Simulation summary

r2SCAN+U predicts that cubic MnZrF6 in Fm-3m has a theoretical smallest valence-to-conduction band separation at the same k-point of 4.74 eV and a theoretical electronic band gap Eg with SOC included of 4.68 eV. HSE06 hybrid DFT gives Ca4MgAl2Si3O14 in P1 a theoretical smallest valence-to-conduction band separation at the same k-point of 6.36 eV.